We ran rev-vdW-DF2 on the band of the symmetric C-H stretch of CH3 bonded to C (one mode per cell) at the reacting site after the step EtSH → SEt* + H* (EtSH dissociates at a bond to H) on clean Mo(110) (in-plane cell area of 1.1 nm²) (remark: such values missed their lab check in r2SCAN+rVV10; the product may have lower forms) and found that its harmonic wavenumber is 2932 cm-1. We ran PBEsol on r2SCAN+rVV10 geometries on an M-phase (P21/c) HfO2 (100) film with 6 layers of metal ions and vacuum on both sides (with 1 × (3 O → 2 N) substitution on each surface per 27 Å² cell) (remark: not checked against measurements) and found that its surface energy (mean of both faces, relative to the crystal and free NH3 and H2O at 0 K) is 4.5 J/m², its energy relative to the bulk monoclinic (P21/c) phase and free NH3 and H2O at 0 K is 1274.2 meV per cation, its energy change from the bare film (per 3 O replaced by 2 N, taking up NH3 and giving off H2O, negative if favorable) is 4.563 eV and its magnitude of the difference between its faces' vacuum levels is 0.11 eV. We ran LAK on r2SCAN geometries on a Ga atom (bonded to 5 O; 3.61 Å from the defect) at interstitial H (charge -1; as H on metal; nearest metals Ga at 1.6 Å, Ga at 2.0 Å, Ga at 2.8 Å, In at 3.2 Å and In at 3.2 Å) in a-In-Ga-O (cation ratio In:Ga = 1:1) (remark: such values missed their lab check; a learned potential made the glass; usually not the lowest form at this charge) and found that its quadrupole coupling C_Q of ⁷¹Ga is 15.8 MHz. When the aq. reaction producing H2O + GeF(GeH3)2(OGeH3) from H2O2 + GeF(GeH3)3 (1 molar in pure water, molecules treated as undissociated, explicit solvent omitted) is calculated with ωB97M-V/SMD//B3LYP-D4 (remark: checked against only a few measurements), the Gibbs energy of reaction at 25 °C is -366.3 kJ/mol and the electronic energy of reaction is -378.4 kJ/mol. We ran optB88-vdW//rev-vdW-DF2 on the reaction Ti(CH3)Cp2* → Ti(CH3)(Cp)* + (Cp)* on Al-terminated Al3Ti(110) (remark: the same calculation in rev-vdW-DF2 missed its lab check; DFT didn't follow the whole path) and found that its activation barrier from the adsorbed reactant is 1.24 eV. When the reaction Ir(MeCp)(chd)* → Ir(cyclo[CH2CHCHCHCHCH])(MeCp)* + H* on Ir(211) (chd: 1,3-cyclohexadiene) is calculated with harmonic transition-state theory on r2SCAN+rVV10//rev-vdW-DF2 (remark: the same calculation in rev-vdW-DF2 missed its lab check on barriers; DFT didn't follow the whole path), the log10 of the forward rate constant in s⁻¹ (200 °C) is 2.1, the log10 of the forward rate constant in s⁻¹ (300 °C) is 3.9, the log10 of the forward rate constant in s⁻¹ (400 °C) is 5.2 and the log10 of the reaction probability per collision from the gas (300 °C) is 0.0. When Ir on C's site in 4H-SiC (P63mc) (4H polytype, quasi-cubic (k) C site, charge +1) is calculated with PBEsol (partly with r2SCAN force constants) + T-matrix (remark: not checked against measurements; the defect's scattering is probably a little low; a weak resonance can come from the cell's size; from a small supercell, whose images affect the defect strongly), the resonant phonon-scattering frequency is 2.0 THz. When the gas-phase ion-pair formation e⁻ + CH2FCH=CH2 → C2H3⁺ + CH2F⁻ + e⁻ (parent molecule: 3-fluoropropene) is calculated with CCSD(T)//ωB97X-D3(BJ) (remark: not checked against measurements), the thermochemical threshold energy at 0 K is 12.75 eV.